Crystal, Space group, Case, Method, Remark, Result
beta-Si₃N₄, P6₃/m, "carbon on the nitrogen site complexed with a nitrogen vacancy, on the N site with 3 Si neighbours at a mean 1.73 Å and the N site with 3 Si neighbours at a mean 1.74 Å, net spin 1 μB at charge +1 and 0 μB at charge 0, in a metastable form at charge +1", r2SCAN, one charge is never the lowest (negative U), mass-weighted displacement ΔQ between the charge states (+1/0) 3.56 amu^½ Å; largest displacement of an atom between the charge states (+1/0) 0.56 Å
corundum (Al₂O₃), -, "nitrogen on the oxygen site, net spin 0 μB at charge +3 and 1 μB at charge +2", HISS, it has rearranged away from the named sites, mass-weighted displacement ΔQ between the charge states (+3/+2) 3.57 amu^½ Å; largest displacement of an atom between the charge states (+3/+2) 0.55 Å
wurtzite AlN, P63mc, "Si on Al's site next to a vacancy of N, net spin 0 μB at charge -2 and 1 μB at charge -3", r2SCAN, one charge is never the lowest (negative U), mass-weighted displacement ΔQ between the charge states (-2/-3) 3.68 amu^½ Å; largest displacement of an atom between the charge states (-2/-3) 0.68 Å
monoclinic HfO₂, -, "carbon on the oxygen site complexed with tin on the hafnium site, on the O site with 3 Hf neighbours at a mean 2.08 Å, net spin 0 μB at charge +2 and 1 μB at charge +1, in a metastable form at charge +1", r2SCAN, it has rearranged away from the named sites; one charge is never the lowest (negative U), mass-weighted displacement ΔQ between the charge states (+2/+1) 3.85 amu^½ Å; largest displacement of an atom between the charge states (+2/+1) 0.39 Å